DFT results

Ti2CSn in C2/m; SCAN; N(E) within ~0.4 eV of E<sub>F</sub> 0.603 states/eV per atom
Y<sub>2</sub>Mo<sub>2</sub>O<sub>7</sub> pyrochlore, W substitutional on Mo, 1 in every 8 substituted; r2SCAN; N(E) within ~0.4 eV of E<sub>F</sub> 0.227 states/eV per atom; highest spin magnetic moment among all atomic sites 1.468 μB